{"compound": "phi-AgIn2", "space_group": "I4/mcm", "system": "at 1 GPa", "method": "vdW-DF-cx", "DOS within ~0.2 eV of EF [states/eV per atom]": 0.391}
{"compound": "NiAs-type ScTe", "system": "+1% uniaxial strain along [1-100]", "method": "HSE06", "DOS within ~0.2 eV of EF [states/eV per atom]": 0.514, "E_strained − E_unstrained [meV atom⁻¹]": 0.484, "uniaxial stress σ (positive in tension) [GPa]": 0.709}
{"compound": "ZrAlSe", "space_group": "P4/nmm", "system": "on the lattice of ZrGaSe", "method": "SCAN", "DOS within ~0.2 eV of EF [states/eV per atom]": 0.470}
{"compound": "LaHfAu₂Ga₂", "space_group": "P-6m2", "method": "HSE06", "DOS within ~0.2 eV of EF [states/eV per atom]": 0.584}
{"compound": "IrPt₅Ni₃", "space_group": "P31m", "method": "PBEsol+SOC", "DOS within ~0.2 eV of EF [states/eV per atom]": 1.679, "highest spin moment of any atom [μB]": 0.655, "maximum absolute local orbital moment [μB]": 0.048}
{"compound": "Zn2LaSi2", "space_group": "P4/mmm", "method": "WC", "DOS within ~0.2 eV of EF [states/eV per atom]": 0.312}
{"compound": "SrAg₂GaSn", "space_group": "Imm2", "method": "rev-vdW-DF2", "DOS within ~0.2 eV of EF [states/eV per atom]": 0.493}
{"compound": "Y₃Ru₂In", "space_group": "P4/mmm", "system": "+1% biaxial strain in the (110) plane", "method": "WC", "DOS within ~0.2 eV of EF [states/eV per atom]": 0.552}
{"compound": "Ti3Mo", "space_group": "Immm", "system": "on the lattice of V3Mo", "method": "HSE06", "DOS within ~0.2 eV of EF [states/eV per atom]": 0.921, "average vF [10⁵ m/s]": 3.956}
{"compound": "MgRh2Zn", "space_group": "Fm-3m", "method": "HSE06", "DOS within ~0.2 eV of EF [states/eV per atom]": 0.399, "average vF [10⁵ m/s]": 8.846}
{"compound": "ordered YSb₀.₂As₀.₈", "space_group": "Immm", "method": "PBEsol", "DOS within ~0.2 eV of EF [states/eV per atom]": 0.133, "Hill-averaged shear modulus GH [GPa]": 49.56, "Young's modulus E in the Hill approximation [GPa]": 122.8, "Poisson's ratio νH in the Hill approximation": 0.239, "speed of sound (longitudinal, polycrystalline) [km/s]": 4.982, "speed of sound (shear waves, polycrystal) [km/s]": 2.918}
{"compound": "Mg₂BiN", "space_group": "R-3m", "method": "optB86b-vdW", "DOS within ~0.2 eV of EF [states/eV per atom]": 0.120}